Calculated properties

1. α-cristobalite SiO2(101) with 4.9 single silanols per nm², band of the rock of CH2 bonded to two C (mixed with the C-C stretch of CH2 bonded to two C; the 3rd highest in wavenumber of 5 such; one mode per cell) at the reacting site after the step O-H* + Ir(EtCp)(cod) → O-Ir(cod)* + EtCpH (cod = 1,5-cyclooctadiene), 1.6 nm² cell: PBEsol (remark: not checked against measurements; another conformer than in r2SCAN+rVV10; the product may have lower forms; rough, from few k-points) infrared band strength per cell, summed over the two in-plane axes 7.6 km/mol
2. bare molybdenum (110) substrate, band of the up-and-down vibration of H bonded to three Mo (mixed with the in-plane vibration of H bonded to three Mo; one mode per cell) at the reacting site before the step NMe2* + H* → HNMe2 (earlier: HNMe2 dissociates at a bond to H), 1.1 nm² cell: rev-vdW-DF2 (remark: not checked against measurements) IR intensity per cell with the field normal to the surface 0.7 km/mol
3. LiF(100), ligand transfer F* + CF3COOH → CF3COO* + HF, which hands CF3COO to a top Li atom (originally bonded to 5 F), 1.18 nm² cell: rev-vdW-DF2//r2SCAN+rVV10 (remark: not checked against measurements) E_ads of the reactant prior to reaction (more negative = stronger binding) -0.61 eV
4. NbC (Fm-3m), gallium on the carbon site, rich limits set by the pure elements or spontaneous vacancies, ignoring other compounds: r²SCAN (remark: not checked against measurements) solution energy of Ga under Nb-rich conditions, relative to bulk Ga 3.66 eV, solution energy of Ga under C-rich conditions, relative to bulk Ga 3.73 eV
5. amorphous 2:1:2 indium-gallium-zinc oxide, O atom (bonded to 2 In and 1 Zn; 3.99 Å from the defect) at an O vacancy holding one H (charge -1; as H on metal; the missing O was bonded to 1 In, 1 Ga and 1 Zn; nearest metals Ga at 1.5 Å, Zn at 1.9 Å, In at 2.0 Å, Zn at 3.4 Å and Zn at 3.7 Å): HSE06 on r2SCAN geometries (remark: such values missed their lab check; a learned potential made the glass; it may ionize in a larger cell; metals trap two of the electrons, and in HSE06 such forms are almost never as stable as charge +1) nuclear quadrupole coupling constant C_Q of ¹⁷O 5.17 MHz
6. the reaction HCOOH* → CHOH* + O* on Ir(111) precovered with 1.9 hfac per nm², 1.61 nm² cell, hfac: hexafluoroacetylacetonate: RPBE//rev-vdW-DF2 (remark: not checked against measurements) reaction energy E_rxn, non-interacting separate adsorbates 0.89 eV
7. sublimation Zr2(C12H22N2Si2)2(NMe2)4(s) → Zr2(C12H22N2Si2)2(NMe2)4(g), molecular crystal, space group C2/c, 2 formula units per primitive cell: rev-vdW-DF2 (remark: this method missed its lab check on differences between like compounds; this functional's sublimation energies depend on the pseudopotentials) E_sub (no ZPE or thermal corrections) 202.9 kJ mol⁻¹, ΔH_sub(298 K) estimated as ΔE_static − 2RT 198.0 kJ mol⁻¹, E(unrelaxed isolated molecule) − E(crystal per molecule) 211.6 kJ mol⁻¹, ΔE_intra (crystal conformation → relaxed gas-phase conformation) -8.6 kJ mol⁻¹
8. adsorbate-free Cu(110) surface, ordered monolayer of the carboxylic acid C9H18O2 (R-COOH → RCOO* + ½ H2, R = octyl), 3.72 molecules per nm², 1 per cell: r2SCAN+rVV10 on rev-vdW-DF2 geometries (remark: not checked against measurements) work function Φ of the uncoated substrate 4.55 eV
9. the gas-phase insertion RhCl(CO)2 + SiHCl → Rh(SiHCl2)(CO)2: r2SCAN-D4//ωB97X-D3(BJ) (remark: the same calculation in ωB97M-V missed its lab check on transition metals' reaction enthalpies; an atom bridges the metal and another atom in the product) 298 K reaction enthalpy -283.2 kJ mol⁻¹
10. V_O–N complex near the o-Hf0.5Zr0.5O2(100)/a-Al2O3 interface, 0.7 Å into the amorphous Al2O3 from interface 1: TASK (remark: one site in one model; a metastable level in HSE06; the defect moves or rebonds away from this site; includes a wider rearrangement of the stack; the same calculation in HSE06 missed its lab check) (+1/0) charge transition level above the VBM of orthorhombic Hf0.5Zr0.5O2 2.05 eV
11. initially bare W(110), after adding 14.2 F per nm², one impact of a neutral 25 eV Ar atom, incident along the normal, on a line that passes 1.68 Å from F 1.6 Å above the top and 1.37 Å from F 1.3 Å above the top, slab at 0 K, depths below the host's highest atom, negative above it: r2SCAN molecular dynamics (remark: one trajectory, not a mean) projectile depth after 44.2 fs -0.95 Å, projectile depth after 63.5 fs -1.26 Å, projectile depth after 77.5 fs -1.86 Å, projectile depth after 90.9 fs -2.49 Å, projectile depth after 103.8 fs -3.13 Å, projectile depth after 116.7 fs -3.77 Å
12. rearranged a-Si3N4 slab with NH2 and NH species, one impact of a neutral 35 eV Ar atom, incident along the normal, aimed at a point 0.1 Å from the highest Si atom, on a line that passes 0.60 Å from H 0.7 Å above the top and 0.66 Å from N at the top, slab at 0 K, depths below the host's highest atom, negative above it: r2SCAN molecular dynamics (remark: the total energy wasn't well conserved; one trajectory, not a mean; a learned potential made the glass) potential energy change at 241.1 fs 15.58 eV, potential energy change at 281.2 fs 14.19 eV